Simulation summary

## IrSn<sub>2</sub> [Fm-3m]
r2SCAN results
density: 11.04 g/cm³
energy above competing phases: -45 meV/atom
cohesive energy: 4.81 eV/atom
states at Fermi level: 0.41 per eV per atom

## NbMo [Pm-3m]
r2SCAN results
density: 9.40 g/cm³
energy above competing phases: -2 meV/atom
cohesive energy: 6.16 eV/atom
states at Fermi level: 0.55 per eV per atom

## TiCoPt [Cmcm]
r2SCAN results
density: 12.15 g/cm³
energy above competing phases: 59 meV/atom
cohesive energy: 5.64 eV/atom
states at Fermi level: 0.54 per eV per atom

## YRhGe<sub>2</sub> [Immm]
r2SCAN results
density: 7.44 g/cm³
energy above competing phases: -13 meV/atom
cohesive energy: 5.23 eV/atom
states at Fermi level: 0.25 per eV per atom

## Ti<sub>2</sub>MoGe<sub>2</sub> [P4/mbm]
r2SCAN results
density: 7.19 g/cm³
energy above competing phases: -17 meV/atom
cohesive energy: 5.14 eV/atom
states at Fermi level: 0.32 per eV per atom

## high-temperature clinoenstatite (MgSiO3) [C2/c]
r2SCAN results
density: 3.10 g/cm³
energy above competing phases: 7 meV/atom
cohesive energy: 6.04 eV/atom
observed: MgSiO3 (enstatite, Pbca): density = 3.2 g/cm³ (298 K)

## CuCd2InSe4 [I-42m]
r2SCAN results
density: 5.60 g/cm³
energy above competing phases: 9 meV/atom
cohesive energy: 2.97 eV/atom

## copper indium diselenide (CuInSe<sub>2</sub>) [Pna2<sub>1</sub>], no spin
r2SCAN results
density: 5.68 g/cm³
cohesive energy: 3.39 eV/atom
observed: CuInSe2 (I-42d): cohesive energy = 3.239 eV per atom (heat of atomization); CuInSe2 (chalcopyrite, I-42d): density = 5.77 g/cm³

## Mg2V8O15 [C2/c]
r2SCAN results
density: 4.68 g/cm³
energy above competing phases: 15 meV/atom
cohesive energy: 6.05 eV/atom
states at Fermi level: 0.35 per eV per atom

## Tl<sub>7</sub>Bi [I4/mmm]
r2SCAN results
density: 11.12 g/cm³
energy above competing phases: 2 meV/atom
cohesive energy: 2.12 eV/atom
states at Fermi level: 0.44 per eV per atom

## Ra<sub>3</sub>CrS<sub>5</sub> [P6<sub>3</sub>/mcm]
r2SCAN results
density: 6.11 g/cm³
energy above competing phases: 76 meV/atom
cohesive energy: 4.26 eV/atom
states at Fermi level: 0.07 per eV per atom

## Ti<sub>6</sub>PtGa [Pm-3]
r2SCAN results
density: 7.16 g/cm³
energy above competing phases: 10 meV/atom
cohesive energy: 5.08 eV/atom
states at Fermi level: 1.07 per eV per atom

## CuMg<sub>2</sub>GaS<sub>4</sub> [I-42m]
r2SCAN+rVV10 results
density: 3.16 g/cm³
energy above competing phases: 54 meV/atom
cohesive energy: 4.04 eV/atom

## SbAsTe<sub>3</sub> [C2/m]
r2SCAN+rVV10 results
density: 6.12 g/cm³
energy above competing phases: 16 meV/atom
cohesive energy: 2.73 eV/atom

## calcite-type vanadium borate
r2SCAN+U results
density: 4.05 g/cm³
energy above competing phases: -41 meV/atom

## TiFe [Pm-3m]
r2SCAN results
density: 6.79 g/cm³
energy above competing phases: -49 meV/atom
cohesive energy: 4.90 eV/atom
states at Fermi level: 0.19 per eV per atom
observed: density = 6.5 g/cm³ (CsCl type)

## HfBi [Cmcm]
r2SCAN+rVV10 results
density: 13.25 g/cm³
energy above competing phases: -18 meV/atom
cohesive energy: 4.90 eV/atom
states at Fermi level: 0.47 per eV per atom

## Ni<sub>5</sub>Sb<sub>2</sub> [C2/m]
r2SCAN results
density: 9.58 g/cm³
energy above competing phases: 21 meV/atom
cohesive energy: 4.18 eV/atom
states at Fermi level: 0.73 per eV per atom

## PbNb<sub>6</sub>S<sub>8</sub> [P-3]
r2SCAN results
density: 6.19 g/cm³
energy above competing phases: 10 meV/atom
cohesive energy: 5.54 eV/atom
states at Fermi level: 0.15 per eV per atom

## ZrSnTe4 [Cmc21]
r2SCAN+rVV10 results
density: 6.23 g/cm³
energy above competing phases: 5 meV/atom
cohesive energy: 3.89 eV/atom

## Lu<sub>6</sub>WO<sub>12</sub> [R-3]
r2SCAN results
density: 9.76 g/cm³
energy above competing phases: -10 meV/atom
cohesive energy: 7.18 eV/atom

## Sc<sub>2</sub>FeRh<sub>5</sub>B<sub>2</sub> [P4/mbm]
r2SCAN results
density: 8.65 g/cm³
energy above competing phases: -52 meV/atom
cohesive energy: 6.04 eV/atom
states at Fermi level: 0.27 per eV per atom

## Zr<sub>3</sub>Cu<sub>4</sub>Ge<sub>4</sub> [Immm]
PBEsol results
density: 8.03 g/cm³
energy above competing phases: 19 meV/atom
states at Fermi level: 0.46 per eV per atom

## SrO2 [I4/mmm]
r2SCAN+rVV10 results
density: 4.83 g/cm³
energy above competing phases: -113 meV/atom
cohesive energy: 4.71 eV/atom
observed: density = 4.78 g/cm³ (tetragonal, 298 K)